## gaseous RhH(PF3)2, name: hydridobis(trifluorophosphine)rhodium
ωB97M-V without VV10//ωB97X-D3(BJ) results
remark: not checked against measurements
static electronic polarizability (αxx + αyy + αzz)/3: 12.9 Å³

## amorphous InGaZnO4 of low density (4.75 g/cm³), O atom (bonded to 2 In and 1 Ga; 2.92 Å from the defect) at interstitial H (charge -1; as a hydroxyl; nearest metals In at 2.6 Å, Zn at 2.7 Å, In at 2.7 Å, Ga at 3.0 Å and Ga at 3.1 Å)
r2SCAN results
remark: such values missed their lab check; a learned potential made the glass; metals trap two of the electrons, and in HSE06 such forms are almost never as stable as charge +1
¹⁷O QCC (C_Q): 5.09 MHz
η (EFG): 0.24

## the second intermediate in the aqueous cleavage of the Si-O bond of SiF3-OSi(NH2)3 (a cluster model of silicon oxynitride) by water, 3 further explicit waters, in pure water, associative path; at this point: adduct
B3LYP-D4/C-PCM results
Si–O_LG distance (LG: leaving group): 1.651 Å

## amorphous HfO2 with 6.7 OH per nm², reaction [C4H9O3P]H* + Hf(MeCp)2Me(OMe) → [C4H9O3P]Hf(MeCp)2(OMe)* + CH4 (Hf(MeCp)2Me(OMe) = methoxo(methyl)bis(methylcyclopentadienyl)hafnium) at a full inhibitor layer of butylphosphonic acid (bound by BuPO3H2 + OH* → PC4H10O3* + H2O; 3.3 per nm²), less one molecule per cell,, 1.19 nm² cell, gas at 10 Pa
transition-state theory on ωB97M-V//r2SCAN+rVV10 results
remark: not checked against measurements; an unconfirmed saddle; one patch of a glass that a learned potential made; with estimated vibrations
Arrhenius activation energy referenced to the adsorbed state at 250 °C: 1.12 eV
log10 of the first-order rate constant for reaction of the adsorbed species, in s⁻¹, at 250 °C: 2.6
log10 of the reverse rate constant in s⁻¹ at 250 °C: -7.0
log10 of the reactive uptake coefficient at 250 °C: -4.2

## non-crystalline In–Ga–Zn oxide with [In]:[Ga]:[Zn] = 2:1:1, Ga atom (with a share of the trapped electrons; neighbours O at 1.82, 1.94 and 2.02 Å; nearest metal Zn at 2.34 Å; 2.41 Å from the defect) at interstitial H (charge -1; as a hydroxyl; nearest metals Ga at 2.4 Å, In at 2.7 Å, In at 2.7 Å, In at 2.8 Å and In at 2.8 Å)
HSE06 ΔSCF on r2SCAN geometries results
remark: not checked against measurements; a learned potential made the glass; metals trap two of the electrons, and in HSE06 such forms are almost never as stable as charge +1; without the cell's charged background, about 0.2 eV higher per unit of positive charge
ΔBE(Ga 2p) relative to the Ga mean in the defect-free film: -0.62 eV

## lone zirconium atom on a free-standing one-layer 1H-MoS2 membrane with a top-side S vacancy dimer
HSE06+rVV10 on r2SCAN+rVV10 geometries results
remark: the same calculation in r2SCAN+rVV10 missed its lab check
Eb at the lowest-energy site, relative to the free atom (positive = bound): 7.30 eV
penetration transition-state energy vs. free atom: -3.23 eV
energy at the most stable site relative to an adatom on the pristine sheet: -4.17 eV
energy at the through-sheet saddle point with respect to an adatom on the defect-free sheet: -0.10 eV

## GeAsSe (Pnna), Si in an interstitial position (Si(i))
r2SCAN+rVV10 with HSE06 band edges results
remark: a further charge may be stable; a lower state may be missing; the guest may have taken a host atom's site
lowest stable charge state: 0.00 e

## Sn in place of one Ru atom 4.3 Å below the Al-terminated RuAl(100) surface
RPBE on rescaled rev-vdW-DF2 geometries results
remark: the same calculation in rev-vdW-DF2 missed its lab check on pure metals
energy change on replacing one ruthenium atom with tin (source: solid α-tin, sink: solid ruthenium): 1.34 eV

## Ba replacing Pb at the 180° (100) DW in tetragonal-phase PbTiO3, with a and b clamped to SrTiO3, charge 0, defect at (0, 0, 0) of the non-polar parent's cell, one defect per 65 Å² of wall, wall moving held flat
r2SCAN on r2SCAN+rVV10 geometries results
remark: not checked against measurements
energy barrier for the domain wall to step through the defect in the easier direction: 0.252 eV
migration barrier for the domain-wall step through the defect, harder direction: 0.394 eV
ΔE_barrier for the DW to pass the defect, overall, easier direction: 0.504 eV
overall migration barrier of the domain wall past the defect in the harder direction: 0.505 eV
domain-wall motion barrier without the defect, for the same wall area: 0.331 eV

## zircon (ZrSiO4), Zn-for-Zr substitution (Zn(Zr))
r2SCAN with HSE06 band edges + a polaron self-interaction correction results
remark: a charge may not be stable
zero-phonon transition energy for electron capture by the q = -1 defect: 4.96 eV
Franck–Condon shift for electron capture at charge -1: 1.13 eV
avg. phonon energy (e⁻ capture at q = -1): 73 meV
lower bound on the HR factor for electron capture at charge -1: 15.5
classical ΔEb for nonradiative electron capture at charge -1: 3.23 eV
300 K emission peak width (FWHM) for capture of a CBM electron by the -1 charge state: 0.72 eV

## h-BN, Ru-for-B substitution (Ru(B))
G0W0 from r2SCAN + r2SCAN+rVV10 relaxation energies results
remark: less sure for a partly filled d or f shell; a charge may not be stable; an unsure finite-size correction; the host's gap may be too narrow; not converged with the cell's size; not checked against measurements
double donor level (2+/1+) above Ev: 0.37 eV
triple acceptor level (2−/3−) above Ev: 5.98 eV

## 4H-SiC, defect pair of an As-for-Si substitution and O in an interstitial position (As(Si)–O(i)), 4H polytype, charge 0, spin 1/2, on the quasi-cubic site of Si, about C1 symmetry, nucleus: C with 4 Si at 1.88 to 1.90 Å, 3.52 Å from the atom with the most spin
r2SCAN on HSE06 geometries results
remark: this charge is never the stable one; probably depends on the cell's size
site spin magnetisation (Voronoi-cell integration): 0.007 electrons

## In-Zn-O in the amorphous phase (In:Zn at. ratio 1:1), 11 non-hydroxyl O atoms (those within 4 Å of the defect) at interstitial H (charge +1; as a hydroxyl; nearest metals In at 2.6 Å, In at 2.6 Å, In at 2.7 Å, In at 2.8 Å and In at 2.8 Å)
r2SCAN results
remark: not checked against measurements; a learned potential made the glass; includes a lasting rearrangement of the glass; without the cell's charged background, about 0.2 eV higher per unit of positive charge
mean initial-state O 1s core-level shift (CLS) in binding energy vs. the same atoms without the defect: -0.03 eV

## dissociative electron attachment to gas-phase Y(OH)2 forming OH⁻ and Y(OH)
B2GP-PLYP-D3(BJ)//ωB97X-D3(BJ) results
remark: not checked against measurements
Eth (thermochemical, 0 K): 3.21 eV

## HF2⁻-induced rupture of the Si–Si bond in the model SiGe cluster Si(GeH3)2(OH)-SiH3 in water, 3 further explicit waters, etchant at 1 mol/L, associative path
r2SCAN-D4/SMD//B3LYP-D4 results
remark: this method missed its lab check; the vibrations don't confirm a saddle
relative Gibbs energy of the third transition state (hydrogen transfer, 25 °C, separated reactants = 0): 63.6 kJ mol⁻¹

## amorphous In-Ga-Zn oxide (In:Ga:Zn = 3:1:1), O atom (bonded to 1 In, 1 Ga and 1 Zn; 3.99 Å from the defect) at interstitial H (charge -1; as a hydroxyl; nearest metals Zn at 2.3 Å, Zn at 2.4 Å, Ga at 2.5 Å, Ga at 2.6 Å and In at 2.6 Å)
HSE06 on r2SCAN geometries results
remark: such values missed their lab check; a learned potential made the glass; it may ionize in a larger cell; metals trap two of the electrons, and in HSE06 such forms are almost never as stable as charge +1
¹⁷O QCC (C_Q): 5.24 MHz

## the aqueous equilibrium [Mn(H2O)6]²⁺ + C3H2O4²⁻ ⇌ [Mn(C3H2O4)(H2O)4] + 2 H2O, ligand, in any protonation state: malonate
PBE0-D3(BJ)/SMD//B3LYP-D4 with 12 explicit outer waters results
remark: the same calculation in ωB97M-V/SMD missed its lab check; the method's mean absolute error on like measurements is 2.2 log units
log10 K_assoc at T = 25 °C: 6.3

## dissociation of adsorbed Al(C2H5)Br2 into adsorbed Al(C2H5)Br and Br on the Al/Sc-terminated Al3Sc(111) surface
harmonic transition-state theory on r2SCAN+rVV10//rev-vdW-DF2 results
remark: the same calculation in rev-vdW-DF2 missed its lab check on barriers
log10 of the rate constant of the forward reaction in s⁻¹ at 200 °C: 11.2
log10 of the rate constant of the forward reaction in s⁻¹ at 300 °C: 11.5
log10 of the rate constant of the forward reaction in s⁻¹ at 400 °C: 11.6
300 °C reverse rate constant per site at unit coverages, log10(k/s⁻¹): 10.1
log10 of the reaction probability per incident gas molecule at 300 °C: 0.0

## polar o-ZrO2 with 6.25% of the cations replaced by Gd and 1.56% of the O sites left vacant as compensation, (111) film at -1% biaxial strain, one quasi-random Zr30Gd2O63 cell, single domain, axis 1 the long one and 3 along the polarization as counted from fluorite
r2SCAN results
remark: not checked against measurements; functionals disagree widely
stress-form piezoelectric constant (e33): -1.07 C m⁻²

## Ga-Zn-O in the amorphous phase (Ga:Zn at. ratio 1:2), Ga atom (neighbours O at 1.85, 1.86, 1.86 and 1.90 Å; nearest metal Ga at 2.93 Å; 2.84 Å from the defect) at interstitial H (charge +1; as a hydroxyl; nearest metals Zn at 2.5 Å, Zn at 2.7 Å, Zn at 2.8 Å, Ga at 2.8 Å and Ga at 3.1 Å)
HSE06 on r2SCAN geometries results
remark: such values missed their lab check; a learned potential made the glass; includes a lasting rearrangement of the glass
⁷¹Ga quadrupolar coupling constant C_Q: -10.0 MHz
η (EFG): 0.81

## Si substituting for Al at the coincidence interface of Al-terminated θ-CuAl2(001) with two sheets of graphene, one solute atom per 1.08 nm², matched at 3:20 surface cells, rotated by 15°, graphene strained by 3.5% and -0.4%
r2SCAN+rVV10 results
remark: not checked against measurements; an idealized interface, with no sites tried inside the graphene
substitutional-solute segregation energy to the CuAl2 fracture surface from bulk CuAl2 (negative for favorable segregation): -0.22 eV

## In2O3 with an amorphous structure, mean spectrum of 32 random O atoms, defect-free, 1 eV broadening, energy scale calibrated to ZnO's measured peak
LAK with a full core hole on r2SCAN geometries results
remark: such values missed their lab check; a learned potential made the glass
X-ray absorption onset E_onset at the O K edge (0.25 Mb criterion): 531.45 eV
absorption-weighted mean photon energy ⟨E⟩ at the O K edge from 528 to 548 eV: 538.21 eV
O K-edge NEXAFS peak position (1st of 2): 533.4 eV
O K-edge photoabsorption peak location (no. 2 of 2): 537.8 eV

## CF adsorbed on fluorinated α-Al2O3(0001), with 15.3 bridging F per nm², coverage 0.73 per nm², reacted: CF2 (with F from the surface, on Al)
r2SCAN+rVV10 results
remark: not checked against measurements; other products may be lower
reactive chemisorption energy, gas-phase reference (negative = exothermic): -0.24 eV

## OH-terminated a-WO3 (4.1 OH/nm²) as a model for tungsten native oxide, tetrakis(dimethylamido)hafnium adsorbed on a full inhibitor layer of (dimethylamino)trimethylsilane (bound by SiMe3(NMe2) + H* → SiC3H9* + C2H7N; 2.7 per nm²), less one molecule per cell,, 1.46 nm² cell
transition-state theory on HSE06-D3(BJ)//r2SCAN+rVV10 results
remark: not checked against measurements; one patch of a glass that a learned potential made; with estimated vibrations
Arrhenius parameter Ea of molecular desorption at 250 °C: 0.76 eV
log10(k_des/s⁻¹) for molecular desorption at 150 °C: 10.0
log10(k_des/s⁻¹) for molecular desorption at 250 °C: 11.8
log10(k_des/s⁻¹) for molecular desorption at 350 °C: 12.9

## an isolated pair of neutral Be and Cd atoms, lowest electronic state found, relative to the separate atoms
scalar-relativistic MP2 results
remark: not checked against measurements
interaction energy at a separation of 1 Å: 38.96 eV
interaction energy at a separation of 1.1 Å: 26.13 eV
interaction energy at a separation of 1.2 Å: 18.03 eV
interaction energy at a separation of 1.3 Å: 12.69 eV
interaction energy at a separation of 1.4 Å: 9.067 eV
interaction energy at a separation of 1.5 Å: 6.566 eV

## amorphous In-Zn oxide (In:Zn = 1:2), Zn atom (bonded to 4 O; 3.78 Å from the defect) at an O vacancy (charge 0; the missing O was bonded to 2 In and 2 Zn; nearest metals Zn at 1.7 Å, In at 1.8 Å, In at 2.1 Å, Zn at 2.9 Å and Zn at 3.5 Å)
r2SCAN results
remark: not checked against measurements; a learned potential made the glass; it may ionize in a larger cell; with the core hole its sign may differ
initial-state ΔBE(Zn 1s) vs. the Zn mean in the defect-free film: -0.04 eV
change in the atom's initial-state Zn 1s binding energy on introducing the defect: -0.08 eV

## clean (110) surface of tungsten, surface W atom (bonded to 10 W, and to N of the adsorbate; 0.1 Å above the adsorbate-free surface's top heavy atom; one of 4 alike) beside the adsorbed product of the step Ti(NMe2)4 → Ti(NMe2)3* + NMe2*, coverage 0.88 per nm²
RPBE ΔSCF on r2SCAN+rVV10 geometries results
remark: its lab check passed, but had no case like this; the product may have lower forms
BE(W 4f7/2) relative to the Fermi edge with single-line experimental calibration: 31.26 eV
W 4f7/2 binding energy shift relative to the substrate peak: -0.13 eV

## 5-layer stack of WSe2 in AbA BaB CbC BaB AbA stacking, sites lettered from the bottom, anions in capitals
LDA results
remark: not checked against measurements
lattice constant (fixed at the monolayer value): 3.252 Å
potential step (top vacuum minus bottom vacuum): 0.0 mV
vertical electric polarisation P_2D (upwards taken as positive): 0.000 pC/m

## Ga2O3 (C2/m), β-gallia-type structure, axes b < c < a, β = 104°, in compression along [100], other stresses relaxed
r2SCAN results
compressive load per unit instantaneous area at 0.8% axial shortening: 1.32 GPa
compressive load per unit instantaneous area at 2% axial shortening: 3.05 GPa
compressive load per unit instantaneous area at 4% axial shortening: 5.85 GPa
compressive load per unit instantaneous area at 6% axial shortening: 7.86 GPa
compressive load per unit instantaneous area at 8% axial shortening: 9.35 GPa
compressive load per unit instantaneous area at 8.8% axial shortening: 9.44 GPa

## Ag(111) with a terrace Cl coverage of 0.9 nm⁻², etch step *Ag + *Cl → AgCl(g) (the Ag is an adatom, and takes Cl from the terrace), 1.15 nm² cell
RPBE//r2SCAN+rVV10 results
remark: not checked against measurements
ΔE_rxn (to separated products): 1.08 eV
ΔEr for forming the adsorbed products, before they desorb: 0.03 eV
E_des of the gaseous product: 1.06 eV

## solid Y(C12H19N2)(C5H5)2 (C12H19N2 has SMILES CC(C)[N-]C(NC(C)C)=C1C=CC=C1), molecular crystal, space group P21/c, 4 formula units per primitive cell
r2SCAN+rVV10//rev-vdW-DF2 results
remark: the same calculation in rev-vdW-DF2 missed its lab check on differences between like compounds
electronic sublimation energy (no vibrational corrections): 153.5 kJ mol⁻¹
approximate solid-to-gas enthalpy change at 298 K (static energy change − 2RT): 148.6 kJ mol⁻¹

## MoBr2* + H* -> MoBr* + HBr* on Mo (321)
r2SCAN+rVV10//rev-vdW-DF2 results
remark: this method puts whole depositions too far uphill
reaction energy for separately adsorbed reactants and products: 2.64 eV